DFT results

B2 Pb1 S4 [Cc, monoclinic] by PBE → total magnetic moment per atom 0.00 μ_B/atom